DFT results

PtLa2Ge3 [Fmmm, #69] by r²SCAN -> states at the Fermi level per eV per atom of its element (La 5d) 0.93, states at the Fermi level per eV per atom of its element (La 4f) 0.086, states at the Fermi level per eV per atom of its element (Pt 5d) 0.27, states at the Fermi level per eV per atom of its element (Ge 4s) 0.016, states at the Fermi level per eV per atom of its element (Ge 4p) 0.20
Pd4Y [Imma, #74] by r²SCAN -> interband ε2 (3 eV) 14, interband ε2 (5 eV) 7.5
MnTaB3 [Cmcm, #63] by r²SCAN -> states at Fermi level with spin-orbit coupling 0.27 per eV per atom, cohesive energy with spin-orbit coupling 6.49 eV/atom
LaLi2NaAs2 [P-3m1, #164] by r²SCAN -> nearest neighbours (Li–As) 2.65 Å, nearest neighbours (Na–Li) 2.80 Å, nearest neighbours (La–As) 3.14 Å
InCoSc [Pnma, #62] by r²SCAN -> largest spin moment within a sphere 1.39 μB, best other order less best altermagnet -56 meV per magnetic atom
AgCu2MnS4 [I-42m] by r²SCAN -> states at the Fermi level 0.47 per eV per atom
V(CO3)2 (vanadium(IV) carbonate) [P-1, #2] by HSE06 -> theoretical band gap 2.7 eV
K2AgYbCl6 [R-3m] by r²SCAN+rVV10 -> field gradient Vzz (Cl) 6.25 ×10²¹ V/m², field gradient's asymmetry (Cl) 0.07, quadrupole coupling size (Cl) 12.3 MHz, highest NQR line (Cl) 6.18 MHz